DFT results

Task: estimate the r²SCAN result for rhombohedral Ti₂CoCuAl₄ (#166) (+0.5% biaxial strain parallel to (112̄0)).
Answer: near-Fermi-level density of states (DOS, window half-width ≈ 0.2 eV) 0.756 states/eV per atom, strain energy 0.252 meV atom⁻¹ and avg. in-plane stress (+ = tension) 0.621 GPa

Q: What does TPSS give for hexagonal Zr₃Ir₂PdAl₃ (#189) (at the lattice parameters of Zr₃Co₂PdAl₃)?
A: The near-Fermi-level density of states (DOS, window half-width ≈ 0.2 eV) is 0.402 states/eV per atom.

Q: What does LAK give for tetragonal chromium monoboride (#141) (at 5 gigapascals)?
A: The near-Fermi-level density of states (DOS, window half-width ≈ 0.2 eV) is 0.474 states/eV per atom.

Q: What does TM give for cubic V₆PdGa (#200) (at the lattice parameters of Cr₆PdGa)?
A: The near-Fermi-level density of states (DOS, window half-width ≈ 0.2 eV) is 1.541 states/eV per atom.